Computed values

Formula  System  Functional  Remark  Result
amorphous Al2O3 with 7.2 OH per nm²  reaction [C2H3O2]* + Mo(MeCp)(CO)2(NO) → [C2H3O2]Mo(MeCp)(CO)(NO)* + CO (Mo(MeCp)(CO)2(NO) = dicarbonyl(methylcyclopentadienyl)(nitrosyl)molybdenum) at a full inhibitor layer of acetic acid (bound by AcOH + OH* → C2H3O2* + H2O; 5.4 per nm²), 1.11 nm² cell, gas at 10 Pa  transition-state theory on optB88-vdW//r2SCAN+rVV10  not checked against measurements; from a constrained structure, not a true saddle; one patch of a glass that a learned potential made; the reference layer relaxed to a lower form; the slab has a lower form; with estimated vibrations  Arrhenius activation energy of the reaction from the adsorbed state at 250 °C 1.54 eV; log10(k/s⁻¹) from the adsorbed state at 250 °C -3.1; log10 of the backward rate constant (s⁻¹) at 250 °C 10.3; log10 of the reaction probability at 250 °C -14.1
bare Cu(111)  reaction Hf(NEtMe)4 → Hf(NEtMe)3* + NEtMe* (Hf(NEtMe)4 = tetrakis(ethylmethylamido)hafnium) at a full inhibitor layer of acetylacetone (enol) (bound by Hacac → C5H7O2* + ½ H2; 2.7 per nm²), 1.48 nm² cell, gas at 10 Pa  transition-state theory on optB88-vdW//r2SCAN+rVV10  not checked against measurements; from a constrained structure, not a true saddle; the inhibitors move aside, over an unknown barrier; the top may be a constrained point on the way into the layer; with estimated vibrations  Arrhenius activation energy of the reaction from the adsorbed state at 250 °C 1.00 eV; log10(k/s⁻¹) from the adsorbed state at 250 °C 3.5; log10 of the reaction probability at 250 °C -3.8